DFT results

Calculations on the reaction C6H6* → cyclo[CCHCHCHCHCH]* + H* on Si-terminated tetragonal WSi2(112) precovered with 14.5 Si per nm² (1.24 nm² cell) with RPBE//rev-vdW-DF2 (remark: not checked against measurements; the layer rearranges into a lower form than its reference; an adsorbed state may be short-lived; the surface itself rearranges; the search may have missed a lower arrangement of the layer) yield a reaction energy with each species adsorbed separately of -1.01 eV. With RPBE//rev-vdW-DF2, we obtain for the surface reaction SiI3_ads → SiI2_ads + I_ads on Ti5Si3(0001), Si/Ti termination (remark: not checked against measurements; the program warned about an electronic state) a reaction energy with each species adsorbed separately of -1.36 eV. Calculations on the reaction CH3C(O)O* → CH2C(O)O* + H* on Pt(111) with rev-vdW-DF2 (remark: not checked against measurements) yield a reaction energy with each species adsorbed separately of 0.61 eV. Calculations on the reaction Hf(NH3)I4* → Hf(NH2)I4* + H* on Hf/N-terminated HfN(100) with RPBE//rev-vdW-DF2 (remark: this method puts whole depositions too far uphill) yield a reaction energy with each species adsorbed separately of -0.61 eV. Calculations on the reaction Se-Se + HBr → Se-Br + H-Se of one molecule with one Se-Se bond in amorphous phase of GeSe2 (at one 2.35 Å bond picked as typical, with the attacked Se bonded to 1 Se and 1 Ge, and the leaving Se to 1 Se and 1 Ge at an angle of 91° to the bond) with r2SCAN+rVV10 (remark: this method missed its lab check on reaction energies; a learned potential made the glass; includes a lasting rearrangement of the glass) yield an energy of the product minus that of the free molecule plus the empty glass of 0.18 eV. Calculations on the reaction SiH2(CH3)2* → SiH2CH3* + CH3* on W(110) with rev-vdW-DF2 (remark: not checked against measurements) yield a reaction energy with each species adsorbed separately of -0.63 eV. With rev-vdW-DF2//r2SCAN+rVV10, we obtain for the reaction O-H* + O-La(C5H5)2* → (O)2La(C5H5)* + CpH (later ligand exchange; following O-H* + LaCp3 → O-La(C5H5)2* + CpH; the grafted La is bonded to one O and two OH of the surface) on hydroxylated hexagonal La2O3(0001) with a surface OH concentration of 10.0 × 10¹⁴ cm⁻² (1.20 nm² cell) (remark: not checked against measurements) a reaction energy with products at infinite separation of 1.49 eV, a reaction energy to separated products at the most favourable site found of 1.39 eV, an energy change of reaction up to the adsorbed products of 0.89 eV and a desorption energy of the gas-phase product of 0.61 eV. Calculations on CF2C(O)CC(CF3)O* → CF2C(O)CC(CF2)O* + F*, Al/Cu-terminated η2-CuAl(001), axes b < c < a with RPBE//rev-vdW-DF2 (remark: not checked against measurements) yield a reaction energy with each species adsorbed separately of -1.22 eV.